Calculated properties

gaseous NbCl5(AsH3)⁺, doublet, in loosely held pieces, cation of: (arsine)pentachloroniobium
functional: ωB97X-D3(BJ)
remark: DFT may falsely share the charge between the ion's pieces
zero-point energy: 0.856 eV

transfer of one CH3C(CH2)CH3 ligand from adsorbed Sc(CH3C(CH2)CH3)I2 onto the Al/Sc-terminated Al3Sc(111) surface to leave adsorbed ScI2
functional: r2SCAN+rVV10//rev-vdW-DF2
remark: the same calculation in rev-vdW-DF2 missed its lab check
activation barrier from the adsorbed reactant: 0.74 eV

amorphous WO3 with 4.1 OH/nm² (model of the native oxide on W), reaction O-H* + Ru(C6H6)(chd) → O-Ru(chd)(C6H6·H)* (Ru(C6H6)(chd) = (benzene)(1,3-cyclohexadiene)ruthenium), 1.46 nm² surface unit cell, gas-phase pressure of 10 Pa
functional: transition-state theory on rev-vdW-DF2//r2SCAN+rVV10
remark: this method missed its lab check on sticking probabilities; a lower path may exist; one patch of a glass that a learned potential made; the product can fall back, so it assumes a further step that takes 1 s; with estimated vibrations
log10 of the net rate per site in s⁻¹, ignoring competing reactions (150 °C): -8.6
log10 of the net rate per site in s⁻¹, ignoring competing reactions (250 °C): -9.9
log10 of the net rate per site in s⁻¹, ignoring competing reactions (350 °C): -10.8
log10 of the net rate per site in s⁻¹, ignoring competing reactions (450 °C): -11.4

dissociation of adsorbed Ta(NH2)Cl to adsorbed TaCl and NH2 on N-terminated ε-TaN(10-11)
functional: RPBE//rev-vdW-DF2
remark: this method puts whole depositions too far uphill
reaction energy (each species adsorbed separately): -0.06 eV

amorphous AlOF, reaction Al* + 3 F* + 3 HBr(g) → Al vacancy + AlBr3(g) + 3 HF(g) at a top Al atom (originally bonded to 4 F and 2 O), 1.39 nm² supercell with the surface rebuilt
functional: rev-vdW-DF2//r2SCAN+rVV10
remark: r2SCAN+rVV10 missed its lab check on which materials etch; one site of one small amorphous model
overall reaction energy per atom removed: 5.40 eV

gas-phase fragmentation [AgCl(NH3)]⁺ → [AgCl]⁺ + NH3
functional: ωB97M-V//ωB97X-D3(BJ)
remark: not checked against measurements
dissociation energy at 0 K: 1.91 eV

B-doped Σ3 (111)[1-10] coherent twin grain boundary of fcc Ir, interstitial impurity, 1.3 impurity atoms per nm²
functional: PBEsol+SOC + Landauer transport
remark: the same calculation in r2SCAN missed its lab check on pure metals' clean boundaries; the solute hardly binds there; the solute's site lies off the boundary plane; may not be converged
specific resistance added to the clean boundary's: 0.032 fΩ m²
specific resistance: 0.169 fΩ m²
mean electron reflection probability: 23.5 %
Landauer conductance per area: 1.388 ×10¹⁵ S/m²

amorphous InGaZnO_x (In/Ga/Zn molar ratio 3/1/1), In atom (bonded to 5 O; to 6 O without the defect; 2.63 Å from the defect) at an O vacancy (charge 0; the missing O was bonded to 3 In and 1 Ga; nearest metals In at 1.7 Å, Ga at 1.7 Å, In at 2.6 Å, In at 2.8 Å and In at 3.5 Å)
functional: HSE06 on r2SCAN geometries
remark: such values missed their lab check, which had only other elements; a learned potential made the glass
quadrupole coupling C_Q of ¹¹⁵In: -292 MHz